Calculated properties

Crystal & Method & Remark & Result \\
\hline
R3m MoS2(0001) on P212121 BaSiO3(001) & r²SCAN+rVV10 with HSE06 band edges & - & valence band offset of MoS2 with respect to BaSiO3 1.21 eV; conduction band offset of MoS2 with respect to BaSiO3 -3.84 eV \\
Fe2O3 (0001) (R-3c) on Bi2Te3 (0001) (R-3m) & r²SCAN+rVV10 with HSE06 band edges & - & valence band offset of Fe2O3 with respect to Bi2Te3 -0.690 eV; conduction band offset of Fe2O3 with respect to Bi2Te3 2.49 eV \\
Si3Ge (112) (P-4m2) [diamond structure (110)] on AlP (110) (F-43m) & r²SCAN+rVV10 with HSE06 band edges & - & valence band offset of Si3Ge with respect to AlP 1.43 eV; conduction band offset of Si3Ge with respect to AlP -0.0110 eV \\
Ca3Ti2O7 (100) (Cmc2_1) on CaO2 (001) (I4/mmm) & r²SCAN+rVV10 with HSE06 band edges & - & valence band offset of Ca3Ti2O7 with respect to CaO2 0.863 eV; conduction band offset of Ca3Ti2O7 with respect to CaO2 -0.215 eV \\
Si3N4 (11-20) (P6_3/m) on BaGeO3 (001) (P2_12_12_1) & r²SCAN+rVV10 with HSE06 band edges & - & valence band offset of Si3N4 with respect to BaGeO3 2.74 eV; conduction band offset of Si3N4 with respect to BaGeO3 3.02 eV \\
Na2O (111) (Fm-3m) on Si (111) (Fd-3m), fit 2 & r²SCAN+rVV10 with HSE06 band edges & - & valence band offset of Na2O with respect to Si -0.530 eV; conduction band offset of Na2O with respect to Si 1.95 eV \\
RbHgF3 (100) (Pm-3m) on CsCuO (100) (Cmcm) & r²SCAN+rVV10 with HSE06 band edges & - & valence band offset of RbHgF3 with respect to CsCuO -1.93 eV; conduction band offset of RbHgF3 with respect to CsCuO -1.90 eV \\
CaO2H2 (0001) (P-3m1) on Ge (111) (Fd-3m) & r²SCAN+rVV10 with HSE06 band edges & - & valence band offset of CaO2H2 with respect to Ge -1.53 eV; conduction band offset of CaO2H2 with respect to Ge 3.95 eV \\
Pnma PbBr2(100) on Fm-3m SrSe(100) & r²SCAN+rVV10 with HSE06 band edges & - & valence band offset of PbBr2 with respect to SrSe -0.962 eV; conduction band offset of PbBr2 with respect to SrSe -0.388 eV \\
I41/amd TiO2(112) on P-43m Cu3TaS4(100) & r²SCAN+rVV10 with HSE06 band edges & - & valence band offset of TiO2 with respect to Cu3TaS4 -2.26 eV; conduction band offset of TiO2 with respect to Cu3TaS4 -1.52 eV \\
C2/c Ta2O5(111) on R-3c Al2O3(01-12) & r²SCAN+rVV10 with HSE06 band edges & - & valence band offset of Ta2O5 with respect to Al2O3 0.263 eV; conduction band offset of Ta2O5 with respect to Al2O3 -3.25 eV \\
BaTiF6 (01-12) (R-3m) on P2O5 (100) (Pnma) & r²SCAN+rVV10 with HSE06 band edges & - & valence band offset of BaTiF6 with respect to P2O5 0.620 eV; conduction band offset of BaTiF6 with respect to P2O5 -0.350 eV \\
I-4 ZnGa2Te4(100) on F-43m InP(100) & r²SCAN+rVV10 with HSE06 band edges & - & valence band offset of ZnGa2Te4 with respect to InP 0.0705 eV; conduction band offset of ZnGa2Te4 with respect to InP 0.228 eV \\
PbZrO3 (100) (Pbam) on BeS (110) (F-43m) & r²SCAN+rVV10 with HSE06 band edges & - & valence band offset of PbZrO3 with respect to BeS 0.441 eV; conduction band offset of PbZrO3 with respect to BeS -0.104 eV \\
Si2N2O (110) (Cmc2_1) on HfO2 (001) (P4_2/nmc) & r²SCAN+rVV10 with HSE06 band edges & - & valence band offset of Si2N2O with respect to HfO2 1.72 eV; conduction band offset of Si2N2O with respect to HfO2 2.07 eV \\
Al2Ge2O7 (11-1) (C2/c) on CuGaS2 (103) (I-42d) & r²SCAN+rVV10 with HSE06 band edges & - & valence band offset of Al2Ge2O7 with respect to CuGaS2 -3.02 eV; conduction band offset of Al2Ge2O7 with respect to CuGaS2 0.457 eV \\
Si3Ge (110) (P-4m2) [diamond structure (100)] on WSe2 (0001) (P6_3/mmc), fit 2 & r²SCAN+rVV10 with HSE06 band edges & - & valence band offset of Si3Ge with respect to WSe2 0.573 eV; conduction band offset of Si3Ge with respect to WSe2 -0.0172 eV \\
RbTbS2 (10-14) (R-3m) on SrO (100) (Fm-3m) & r²SCAN+rVV10 with HSE06 band edges & 4f levels left out & valence band offset of RbTbS2 with respect to SrO 0.990 eV; conduction band offset of RbTbS2 with respect to SrO -0.659 eV \\
GeTe (11-20) (R3m) on MoS2 (0001) (R3m) & r²SCAN+rVV10 with HSE06 band edges & - & valence band offset of GeTe with respect to MoS2 0.722 eV; conduction band offset of GeTe with respect to MoS2 0.0164 eV \\
SrHBr (001) (P4/nmm) on InP (100) (F-43m) & r²SCAN+rVV10 with HSE06 band edges & - & valence band offset of SrHBr with respect to InP -2.08 eV; conduction band offset of SrHBr with respect to InP 1.32 eV \\
BaSiN2 (010) (Cmce) on LaAlO3 (10-14) (R-3c) & r²SCAN+rVV10 with HSE06 band edges & - & valence band offset of BaSiN2 with respect to LaAlO3 4.73 eV; conduction band offset of BaSiN2 with respect to LaAlO3 3.62 eV \\
AlInAs2 (001) (P-4m2) [zincblende (100)] on GaTe (20-1) (C2/m) & r²SCAN+rVV10 with HSE06 band edges & - & valence band offset of AlInAs2 with respect to GaTe 0.342 eV; conduction band offset of AlInAs2 with respect to GaTe 0.0901 eV \\
MoS2 (0001) (R3m) on Ta2O5 (100) (C2/c) & r²SCAN+rVV10 with HSE06 band edges & - & valence band offset of MoS2 with respect to Ta2O5 2.87 eV; conduction band offset of MoS2 with respect to Ta2O5 -0.404 eV \\
BeTe (111)B (F-43m) on La2O3 (0001) (P-3m1), fit 2 & r²SCAN+rVV10 with HSE06 band edges & - & valence band offset of BeTe with respect to La2O3 2.29 eV; conduction band offset of BeTe with respect to La2O3 -0.604 eV \\